## monoclinic Au$_4$Ga$_2$Mg$_3$ (space group C2/m)
r²SCAN results
interband ε2 (3 eV): 9.4
interband ε2 (5 eV): 3.0